Simulation summary

crystal	space group	system	functional	surface energy γ [J m-2]
Ba2IrPtIn4	Amm2	(010) surface, ending in Ba2IrPtIn4 over Ba2IrPtIn4	DFT (r2SCAN)	0.92
YPt2In	P63/mmc	(10-12) surface, ending in Pt over YPt	DFT (r2SCAN)	1.27
AgAu2Pd	P4/mmm, no. 123	(111) surface plane, terminated by AgAu2Pd over AgAu2Pd	DFT (r2SCAN)	1.05
BCuSe2	C2/m, no. 12	(110) surface plane, terminated by a half layer of Cu over Se	DFT (r2SCAN)	0.30
K2CrO4	Pnma	(100) surface, ending in KO over K	DFT (r2SCAN)	0.36
Ag4In4Sr3	Immm, no. 71	(001) surface plane, terminated by Ag over 2 In	DFT (r2SCAN)	0.67
CaFe2Si2	I4/mmm, no. 139	(103) surface plane, terminated by Fe over Si	DFT (r2SCAN)	1.33
Au2AgAl	P4/mmm	(102) surface, ending in Au over AgAl	DFT (r2SCAN)	0.89
Hf13S24	P-1, no. 2	(001) surface plane, terminated by S (out of 4 S) over a half layer of Hf, 3 S (out of 4 S), 2 Hf, 4 S, 2 Hf, 4 S and 3 Hf	DFT (r2SCAN)	0.65
CoMg5O6	C2/m, no. 12	(131) surface plane, terminated by CoMg5O6 over CoMg5O6	r2SCAN+U	1.07
YbMo6S8	R-3	(11-20) surface, ending in half a plane of S over half a plane of S and Mo	DFT (r2SCAN)	0.54
O3Pb2	P21/c, no. 14	(10-1) surface plane, terminated by O over O and O	DFT (r2SCAN)	0.56
MgPtSr	Pnma, no. 62	(100) surface plane, terminated by Sr over Mg	DFT (r2SCAN)	0.84
CaO6RuSrY	Pc, no. 7	(010) surface plane, terminated by O over O and Sr	DFT (r2SCAN)	1.32
O4PY	P21/c, no. 14	(010) surface plane, terminated by a half layer of O over O	DFT (r2SCAN)	0.70
Sr3Zn3Al	C2/m	(20-1) surface, ending in Sr over 2 Sr	DFT (r2SCAN)	0.42
CdGeO3 ilmenite	R-3	(0001) surface, ending in Cd over 3 O	DFT (r2SCAN)	0.74
V5Ge3	I4/mcm	(110) surface, ending in half a plane of Ge over 2 V	DFT (r2SCAN)	2.00
F10RbY3	Fm-3m, no. 225	(111) surface plane, terminated by 3 F over 3 F and RbY3	DFT (r2SCAN)	0.42
KP	P212121, no. 19	(010) surface plane, terminated by K over P and K	r2SCAN+rVV10	0.37
Au2Ba8Pt	C2/m, no. 12	(221) surface plane, terminated by Au over Ba	DFT (r2SCAN)	0.36
C2GaV3	P63/mmc, no. 194	(10-10) surface plane, terminated by 0.5 Ga (out of VGa) over V (out of VC), C (out of VC), VGa0.5 (out of VGa) and VC	DFT (r2SCAN)	2.02
Cr2FeSe4	C2/m, no. 12	(100) surface plane, terminated by a half layer of Fe over Se	DFT (r2SCAN)	0.56
PtB	I4/mmm	(101) surface, ending in Pt over B	DFT (r2SCAN)	1.86
Ge2NiY3Zn3	P-62m, no. 189	(10-10) surface plane, terminated by Y over Ge	DFT (r2SCAN)	1.38
CrMn3S6	R-3, no. 148	(10-10) surface plane, terminated by CrMn3S6 over CrMn3S6	DFT (r2SCAN)	0.69
half-Heusler MgCuBi	F-43m	(100) surface, ending in half a plane of Cu over MgBi	DFT (r2SCAN)	0.75
double perovskite La2MgO6Pt	-	(001) surface plane, terminated by a half layer of La2O2 over 2 O	DFT (r2SCAN)	1.93